compound; space group; system; functional; remark; result; measured
VW8 (100) surface; I4/mmm; 4.7 Å thick film; HISS; -; calculated energy band gap 0.00 eV; -
2H-MoSe2; P6_3/mmc; Pd incorporated on the Mo sublattice, 1/8 substitution; r²SCAN+D3(BJ); -; "a-axis length 3.312 Å; unit cell dimension c 13.00 Å; ⟨d⟩ from the doped site to its 6 NNs 2.607 Å; volume change per atom 1.035 %"; -
InAl5PAs5; P3m1; neutral In vacancy defect, supercell size: 48 atoms, reference: pure elements; r²SCAN+D3(BJ); doubtful; energy of formation 3.15 eV; -
CoCu8; I4/mmm; -; MACE-MPA-0 (machine-learned potential); -; "elastic stiffness c44 86.21 GPa; highest Γ-point phonon frequency of the simulation cell 208.7 cm⁻¹; Voigt-Reuss-Hill Poisson ratio ν_VRH 0.332; polycrystalline P-wave velocity 4.793 km s⁻¹; transverse sound velocity vt of the polycrystalline aggregate 2.404 km s⁻¹; Debye temperature from elastic constants 351.4 K"; -
TaPtNiCu; I-4m2; (100) surface, 7.5 Å film; EAM (force field); -; surface energy 2.15 J/m2; -
AlB2-type VB2 (10-11) surface; -; 15.6 Å thick film; r2SCAN; -; surface energy 2.15 J/m2; -
Ga5AlAs3Sb3; P3m1; neutral Al on the Sb site (next to 1 Al and 3 Ga), supercell size: 48 atoms, reference: pure elements; vdW-DF3-opt2; doubtful: it includes the strain energy of another functional's geometry; energy of formation 1.01 eV; -
Nb3W4Mo4; C2/m; (110) surface, 8.9 Å film; r2SCAN; -; "average nearest-neighbor distance 2.642 Å; extent of the slab's atomic coordinates along the surface normal 8.178 Å; minimum interatomic distance 2.512 Å"; -
Ba2SrCa; Cm; Hf incorporated on the Ca sublattice, 1/9 substitution; r2SCAN; doubtful: a missing or small moment may come from starting with too little spin, or none; N(E) within ~0.4 eV of EF 1.426 states/eV per atom; -
In7GaSe8; R3m; -; PET-MAD-S 1.6+D3(BJ) (machine-learned potential); -; softest optical mode frequency at q = 0 (negative if unstable) 38.84 cm⁻¹; -
NbFeCo4; F-43m; -; r2SCAN; -; "N(E) within ~0.4 eV of EF 1.073 states/eV per atom; spin polarization P close to the Fermi level -56.59 %; maximum spin magnetic moment on a single atom 2.973 Bohr magnetons"; -
SrAlInGe2O8; P3; -; RS-DDH; -; calculated energy band gap 5.91 eV; -
monoclinic Ga2S3; Cc; Na incorporated on the Ga sublattice (site 2 of 2), 1/12 substitution; r2SCAN; -; "a-axis length 11.47 Å; cell length b 6.580 Å; unit cell dimension c 7.051 Å; ⟨d⟩ from the doped site to its 4 NNs 2.663 Å; volume change per atom 3.417 %"; -
YHOSe; P2_1/m; -; PBEsol; -; bulk modulus 66 GPa; -
CrGa2Sb2 (010) surface; Ibam; 17.5 Å thick film; r2SCAN; -; surface energy 0.48 J/m2; -
La3Pd2Au3; Cmcm; (110) surface, 7.7 Å film; HSE06; doubtful: it includes the strain energy of another functional's geometry; surface energy 1.07 J/m2; -
Ca2RhPt3Sn4; P-4m2; neutral Pt vacancy defect (4-fold site), supercell size: 30 atoms, reference: pure elements; r²SCAN+D3(BJ)+SOC; doubtful: it includes the strain energy of another functional's geometry; energy of formation 1.42 eV; -
ZrSi2; C2/c; vanadium incorporated on the Zr sublattice, 1/10 substitution; SCAN+rVV10; doubtful: it includes the strain energy of another functional's geometry; energy of substitution 1.95 eV; -
CaC6; P6_3/mmc; neutral C vacancy defect, supercell size: 42 atoms; r2SCAN; -; N(E) within ~0.4 eV of EF 0.198 states/eV per atom; -
Mo4ReS9Te; Cm; -; HSE06+D3(BJ); -; E_form -0.86 eV per atom; -
Rb2LiCrBr6; P-3m1; -; PBEsol+SOC; -; net magnetic moment μ 0.30 Bohr magnetons per atom; -
Fe3In2Si3; P-1; -; HSE06; -; calculated energy band gap 0.77 eV; -
IrCoAl2; P4/mmm; (110) surface, 8.3 Å film; PBEsol; -; "N(E) within ~0.2 eV of EF 0.604 states/eV per atom; maximum spin magnetic moment on a single atom 0.000 Bohr magnetons"; -
GeO2 (100) surface; Pnma; 7.2 Å thick film; HSE06; -; calculated minimum direct energy gap 4.304 eV; bulk GeO2 (rutile, P42/mnm): band gap = 4.68 eV
Cu2CdSnS3Se; Cm; neutral Sn on the S site (site 1 of 2), supercell size: 32 atoms, reference: pure elements; HSE06; doubtful: it includes the strain energy of another functional's geometry; energy of formation 3.00 eV; -
W3Sn; Pm-3n; -; WC; -; calculated energy band gap 0.00 eV; -
YScSe2 (11-20) surface; P-3m1; 9.5 Å thick film; LDA; -; N(E) within ~0.2 eV of EF 0.876 states/eV per atom; -
CaSn2S3 (110) surface; I4/mmm; 11.4 Å thick film; rev-vdW-DF2; -; E_vac − E_CBM 3.05 eV; -
BaPdAg2In4; R-3m; -; r2SCAN; -; N(E) within ~0.4 eV of EF 0.388 states/eV per atom; -
Pt5Ni3Cu8; C2/m; Au incorporated on the Pt sublattice (site 1 of 3), 1/15 substitution; r2SCAN; -; N(E) within ~0.4 eV of EF 0.693 states/eV per atom; -
Ta2NbW2Mo4; C2/m; -; r2SCAN; -; minimum interatomic distance 2.707 Å; -
SbVO4; I4_1md; -; HSE06; -; "calculated E_LUMO − E_HOMO 1.700 eV; maximum spin magnetic moment on a single atom 1.642 Bohr magnetons"; -